First-principles data

According to r²SCAN+rVV10//rev-vdW-DF2, CH3CH(CH3)OH* → CH3CH(CH3)O* + H* on Rh(111) precovered with 3.0 CH2CHCH2/nm² (surface cell area 1.01 nm²) (remark: the same calculation in rev-vdW-DF2 missed its lab check on clean surfaces' barriers; any barrier to entering the layer is left out; the slab's lower magnetic state isn't used) has an energy of the transition state relative to the gas-phase reactant of -0.15 eV.
At the rev-vdW-DF2 level, NH3* → NH2* + H* on EtCp-precovered Ru(10-15) (1.8 EtCp/nm²) (surface cell area 1.69 nm²) (remark: this method missed its lab check on clean surfaces' barriers; any barrier to entering the layer is left out) shows an energy of the transition state relative to the gas-phase reactant of -0.14 eV.
According to rev-vdW-DF2, Cl loss from AlCl3* to give AlCl2* and Cl* on the Al-terminated (110) facet of Al3Ti already carrying 17.1 Al adatoms per nm² (surface cell area 1.4 nm²) (remark: this method missed its lab check on clean surfaces' barriers) has an energy of the transition state relative to the gas-phase reactant of -1.11 eV and an energy of the transition state less that on the clean surface, both relative to the gas of 0.71 eV.
According to RPBE//rev-vdW-DF2, the reaction HCl* → Cl* + H* on Si-terminated Mo3Si(110) precovered with 8.9 C per nm² (1.35 nm² cell) (remark: the surface itself rearranges; may include a further rebuilding of the surface; any barrier to entering the layer is left out) has an energy of the transition state relative to the gas-phase reactant of 0.48 eV.
At the RPBE//rev-vdW-DF2 level, the RhCl3* → RhCl2* + Cl* step on RhSi(011) with Si termination, MnP prototype, axes b < a < c, and 20.2 Rh per nm² preadsorbed (surface cell area 1.58 nm²) (remark: the saddle is mainly another motion than the bond's breaking) shows an energy of the transition state relative to the gas-phase reactant of -3.99 eV.
According to rev-vdW-DF2, the elementary step SiH3F* → SiH2F* + H* at the Co/Si-terminated (110) surface of CoSi2 (remark: this method missed its lab check; it probably has a faster way to split; a reactant or product has no intact minimum) has an energy of the transition state relative to the gas-phase reactant of 0.12 eV.
At the RPBE//rev-vdW-DF2 level, the reaction CH3CH(CH3)OH* → CH3CH(CH2)OH* + H* on Mo(110) precovered with 1.1 PhMe per nm² (1.75 nm² cell) (remark: any barrier to entering the layer is left out) shows an energy of the transition state relative to the gas-phase reactant of 0.96 eV.
At the RPBE//rev-vdW-DF2 level, the reaction Ir(hfac)(CO)2* → Ir(CF3C(O)CC(CF3)O)(CO)2* + H* on Ir(111) precovered with 15.5 Zn per nm² (1.61 nm² cell, hfac: hexafluoroacetylacetonate) shows an energy of the transition state relative to the gas-phase reactant of 3.45 eV.
According to RPBE//rev-vdW-DF2, cyclo[C(CH3)(SiI3)CHCHCHCH](ads) → MeCp(ads) + SiI3(ads) on HfSi(210) with Si termination (b < c < a setting) (remark: it probably has a faster way to split; further bonds break past the saddle) has an energy of the transition state relative to the gas-phase reactant of 0.16 eV.
According to RPBE//rev-vdW-DF2, the surface reaction SiH3N(CH3)2(ads) → SiH2N(CH3)2(ads) + H(ads) on Ni/Si-terminated NiSi(111) initially covered with 6.9 Cl adatoms per nm² (surface cell area 1.16 nm²) (remark: the surface itself rearranges; the layer rearranges into a higher form than its reference, and a lower one may exist) has an energy of the transition state relative to the gas-phase reactant of 1.66 eV.
At the rev-vdW-DF2 level, the reaction Ru(acac)2(CO)2* → Ru(acac)(CO)2* + acac* on Al-terminated RuAl(100) precovered with 1.9 acac per nm² (1.61 nm² cell, acac: acetylacetonate) (remark: this method missed its lab check on clean surfaces' barriers; the barrier may be far too high, as the path may not begin at the reactant's lowest pose; any barrier to entering the layer is left out) shows an energy of the transition state relative to the gas-phase reactant of -2.36 eV.
At the r²SCAN+rVV10//rev-vdW-DF2 level, Si2H6* dissociation into SiH3SiH2* and H* on the Si-terminated (112) surface of tetragonal WSi2 with 16.9 preadsorbed F atoms per nm² (surface cell area 1.24 nm²) (remark: the same calculation in rev-vdW-DF2 missed its lab check on clean surfaces' barriers; the layer has a lower arrangement that the search missed; the surface itself rearranges; counts from the reactant's rearranged layer; the top may be too high, as its layer is in a higher form than the reactant's; may include a further rebuilding of the surface) shows an energy of the transition state relative to the gas-phase reactant of 1.06 eV.
According to r²SCAN+rVV10//rev-vdW-DF2, the reaction Cu(Me-amd)* → Cu* + Me-amd* on Al-terminated θ-CuAl2(001) precovered with 16.4 H per nm² (1.46 nm² cell, Me-amd: N,N'-dimethylacetamidinate) (remark: the same calculation in rev-vdW-DF2 missed its lab check on clean surfaces' barriers; the saddle has no imaginary mode on a rigid slab; the surface itself rearranges; the layer rearranges into a higher form than its reference, and a lower one may exist; the search may have missed a lower arrangement of the layer; may include a further rebuilding of the surface) has an energy of the transition state relative to the gas-phase reactant of -4.84 eV.
According to r²SCAN+rVV10//rev-vdW-DF2, the reaction SiH2I2* → SiH2I* + I* on Si-terminated tetragonal MoSi2(112) precovered with 4.0 PF3 per nm² (surface cell area 1.24 nm²) (remark: the same calculation in rev-vdW-DF2 missed its lab check on clean surfaces' barriers; the layer has a lower arrangement that the search missed; the surface itself rearranges; counts from the reactant's rearranged layer; the top may be too high, as its layer is in a higher form than the reactant's; the search may have missed a lower arrangement of the layer; any barrier to entering the layer is left out; only an estimate, as no saddle converged) has an energy of the transition state relative to the gas-phase reactant of -0.38 eV.
According to RPBE//rev-vdW-DF2, the reaction HCl* → Cl* + H* on Al-terminated Al3Ta(110) precovered with 9.3 C per nm² (surface cell area 1.4 nm²) (remark: the layer has a lower arrangement that the search missed; the barrier may be far too high, as the path may not begin at the reactant's lowest pose; the surface itself rearranges; the layer rearranges into a higher form than its reference, and a lower one may exist; the search may have missed a lower arrangement of the layer; may include a further rebuilding of the surface; any barrier to entering the layer is left out) has an energy of the transition state relative to the gas-phase reactant of 0.47 eV.
According to rev-vdW-DF2, the reaction ScCp3* → Sc(cyclo[CCHCHCHCH])Cp2* + H* on Al/Sc-terminated Al3Sc(111) precovered with 15.3 Al per nm² (surface cell area 2.03 nm²) (remark: this method missed its lab check on clean surfaces' barriers; the barrier may be too high, as the path starts above the reactants' lowest state; the surface itself rearranges; a lower path, on which other bonds change too, may exist; the barrier may be too low, as DFT didn't follow the whole path) has an energy of the transition state relative to the gas-phase reactant of -0.17 eV and an energy of the transition state less that on the clean surface, both relative to the gas of 0.28 eV.